Calculated properties

compound, space group, case, method, remark, isotropic ²⁷Al HFCC [MHz], axial part b of the aluminum-27 hyperfine interaction (A∥ = A_iso + 2b) [MHz]
wurtzite AlN, "P6₃mc, No. 186", "B(Al)-V(N) pair, charge 0, spin 1/2, about Cs symmetry, nucleus: Al with 4 N at 1.88 to 1.91 Å, 2.87 Å from the atom with the most spin, mean of 2 alike, the lower in isotropic coupling's size of 2 such", PBEsol on HSE06 geometries, the isotropic part lacks core polarization, 14.4, 1.84
alpha-Al2O3, R-3c, "Co on Al's site, charge -2, spin 1, about C3 symmetry, nucleus: Al with 6 O at 1.78 to 2.00 Å, 3.56 Å from the atom with the most spin, mean of 3 alike", HSE06, the isotropic part lacks core polarization, 0.75, 0.42